DFT results

r²SCAN+rVV10 with HSE06 band edges run on Pmmn Cu3Sn(100) on F-43m AlSb(110) (remark: this method failed a lab check: a barrier's change between two metals on one substrate) finished: electron barrier = 0.872 eV, hole barrier = 0.682 eV
r²SCAN+rVV10 with HSE06 band edges run on hexagonal WC (10-10) on a monoclinic HfO2 (11-1) substrate (remark: this method failed a lab check: a barrier's change between two metals on one substrate) finished: electron barrier = 2.92 eV, hole barrier = 2.75 eV
r²SCAN+rVV10 with HSE06 band edges run on P63/mmc Zn(0001) on Fd-3m C(111) (remark: this method failed a lab check: a barrier's change between two metals on one substrate) finished: electron barrier = 4.22 eV, hole barrier = 1.09 eV; vs measured: Zn on C (diamond): Schottky barrier for holes 0.92 eV ((001) face, hydrogen-terminated surface, I-V)
r²SCAN run on CsMgNbO4(3 1 1) surface (F-43m, #216) finished: surface energy = 0.67 J/m2
r²SCAN run on V2ReCo (P4/mmm, #123) finished: bulk modulus = 249 GPa
r²SCAN+rVV10 run on Fm-3m LiBr(100) on I-42m Ag2ZnSnS4(001) finished: work of separation = 0.460 J/m², shortest distance across = 2.90 Å, interface dipole = 0.107 eV
r²SCAN+rVV10 run on 2D heterostructure WSe2/ZrSe2 finished: binding energy = 15.6 meV/Å², spacing = 3.51 Å, interface dipole = -0.101 eV
r²SCAN+rVV10 run on cubic RuAl (100)/cubic Fe (100) stack, coincidence cell 4 finished: work of separation = 6.72 J/m², shortest distance across = 2.52 Å, contact potential = 0.562 eV